Computed values

r2SCAN meta-GGA predicts that cubic hafnium(IV) oxide has a bulk modulus of 278 GPa. In the lab, HfO2 (PbCl2 type, Pnma) shows a bulk modulus of 340 GPa.

PET-MAD-S 1.6+D3(BJ) (machine-learned potential) gives Hf3ZrS6Se2 in Pm a bulk modulus of 35 GPa.